DFT results

Zr0.75Ti0.25 [P63/mmc, #194], random mixed crystal / r2SCAN / mean nearest neighbour distances (Ti–Ti) 3.05 Å / mean nearest neighbour distances (Ti–Zr) 3.12 Å / mean nearest neighbour distances (Zr–Zr) 3.17 Å
C4H14F2N2O10P2U2 [P-1], (10-2) surface, ending in OF over 2 H, from the bulk band edges / HSE06 / ionization potential 7.99 eV
Ho-Pt-Ga compound Ho3Pt2Ga9 [Immm, #71], neutral vacancy on the Ga sublattice (V_{Ga}), 2d site (0.5, 0, 0.5), under Ga-rich conditions / r2SCAN / unrelaxed formation energy 0.97 eV / change of net moment without 4f moments 0.0 μB
GaN (gallium nitride), C replacing N paired with Mn replacing Ga (C_{N}–Mn_{Ga}) / HSE06 / transition level above valence band (+1/0) 1.22 eV / transition level below conduction band (+1/0) 1.98 eV / transition level above valence band (0/-1) 1.65 eV / transition level below conduction band (0/-1) 1.55 eV / transition level above valence band (-1/-2) 3.05 eV / transition level below conduction band (-1/-2) 0.15 eV
O4 Si1 Zn2 (011) surface [Pbca, #61], SiO termination above O, from the bulk band edges / r2SCAN / ionization potential 7.46 eV
Ge1 N3 Y4 (0001) surface [P63/mmc, #194], Y termination above N / r2SCAN / work function 4.29 eV
FeB-type HfSi (210) surface [Pnma, #62], Si termination above Hf / r2SCAN / tensile surface stress averaged over directions 2.0 N/m
Ba5Pt2O9 [P321], C on O's site, site 3f at 0.15 0 0.5 / r²SCAN with HSE06 band edges / transition level above valence band (-1/-2) 3.32 eV / transition level below conduction band (-1/-2) 0.35 eV
Bi6 O20 P4 Sr1 [P-1, #2] / r2SCAN / nearest neighbours (P–O) 1.54 Å / nearest neighbours (Bi–O) 2.12 Å / nearest neighbours (Sr–O) 2.52 Å
Hf2 N2 O1 [I4/mmm, #139], native N interstitial (N_{i}) / r²SCAN with HSE06 band edges (remark: further charges may be stable) / zero phonon line (electron capture at charge 0) 1.59 eV / relaxation energy (electron capture at charge 0) 0.99 eV / mean phonon energy (electron capture at charge 0) 71 meV / lower bound on the Huang Rhys factor (electron capture at charge 0) 13.8 / classical barrier to nonradiative capture (electron capture at charge 0) 0.09 eV
beta-Zr2N2S (0001) surface, half a plane of S termination above Zr, from the bulk band edges / HSE06 / electron affinity 5.26 eV
Ag5SbS4 [Cmc21], (100) surface, ending in S over 2 Ag, from the bulk band edges / HSE06 / electron affinity 4.12 eV